At the r2SCAN with spin–orbit coupling level, hole-type charge carriers in Sr₂ZnO₃ (Pnma) shows a thermoelectric power at 900 K and a carrier density of 1e+18 cm⁻³ of 839 uV/K, a thermoelectric power at 900 K and a carrier density of 1e+19 cm⁻³ of 641 uV/K, a thermoelectric power at 900 K and a carrier density of 1e+20 cm⁻³ of 443 uV/K and a thermoelectric power at 900 K and a carrier density of 1e+21 cm⁻³ of 251 uV/K.
According to r2SCAN with spin–orbit coupling, hole-type charge carriers in Sr₂VN₃ (C2/c) has a thermoelectric power at 600 K and a carrier density of 1e+18 cm⁻³ of 710 uV/K, a thermoelectric power at 600 K and a carrier density of 1e+19 cm⁻³ of 512 uV/K, a thermoelectric power at 600 K and a carrier density of 1e+20 cm⁻³ of 315 uV/K and a thermoelectric power at 600 K and a carrier density of 1e+21 cm⁻³ of 131 uV/K.
At the HSE06 with spin–orbit coupling level, hole-type charge carriers in β-strontium cyanamide shows a maximum power factor divided by relaxation time at 300 K of 13 ×10¹⁰ W/(m K² s), a maximum power factor divided by relaxation time at 600 K of 42 ×10¹⁰ W/(m K² s) and a maximum power factor divided by relaxation time at 900 K of 68 ×10¹⁰ W/(m K² s).
At the r2SCAN+rVV10 and r2SCAN level, N2O3 (P212121) shows a maximum longitudinal piezoelectric modulus e of 0.05 C m⁻², an absolute value of the hydrostatic piezoelectric modulus dh of 0.0 pC/N, a largest electromechanical coupling k_t² of 0.3 %, a maximum e31,f of 0.20 C m⁻² and a maximum energy harvesting figure of merit of 0.8 GPa.
At the r2SCAN level, LaAg₂BiO₂S₂ (P4mm) shows a high-frequency dielectric constant ε∞ of 7.83, an ionic dielectric constant of 82.8, an index of refraction of 2.80, an optical birefringence of 0.126, an optical reflectivity at photon energies below Eg of 0.224 and an electronic polarizability αe of 24.4 Å³ per formula unit.
According to r2SCAN, Ir₃Si (I4/mcm) (T = 300 K) has a cubic anharmonic force as a percentage of the harmonic force at classical thermal displacements of 14, a four-phonon scattering as a percentage of all scattering of heat-carrying phonons of 18 and a 100 × κC/(κP + κC) of 4.
According to HSE06 with spin–orbit coupling, electrons in SrYGa3O7 (Cmm2) has a thermoelectric power at 900 K and a carrier density of 1e+18 cm⁻³ of -518 uV/K, a thermoelectric power at 900 K and a carrier density of 1e+19 cm⁻³ of -322 uV/K and a thermoelectric power at 900 K and a carrier density of 1e+20 cm⁻³ of -143 uV/K.
At the r2SCAN+U level, Ni₂Si(P₂O₇)₂ (C2/c) shows an average phonon frequency of the Ni atoms of 205 cm⁻¹, an average phonon frequency of the Si atoms of 616 cm⁻¹, an average phonon frequency of the P atoms of 649 cm⁻¹ and an average phonon frequency of the O atoms of 542 cm⁻¹.
According to HSE06 with spin–orbit coupling, conduction electrons in KAuSe (Cmcm) has a thermoelectric power at 300 K and a carrier density of 1e+18 cm⁻³ of -447 uV/K, a thermoelectric power at 300 K and a carrier density of 1e+19 cm⁻³ of -253 uV/K, a thermoelectric power at 300 K and a carrier density of 1e+20 cm⁻³ of -91 uV/K and a thermoelectric power at 300 K and a carrier density of 1e+21 cm⁻³ of -32 uV/K.
According to r2SCAN, BeCdSi₂P₄ (I4̄) has a nearest-neighbour bond length d(Be–P) of 2.23 Å, a nearest-neighbour bond length d(Si–P) of 2.25 Å and a nearest-neighbour bond length d(Cd–P) of 2.50 Å.
According to r2SCAN+rVV10, MgCd₂ZnTe₄ (I4̄) (T = 300 K) has an ω at 50% κph accumulation of 23 cm⁻¹ and an ω at 90% κph accumulation of 58 cm⁻¹.
According to r2SCAN, ZnCo₂Se₄ (Fd3̄m) has an averaged LO-phonon energy ELO of 20 meV.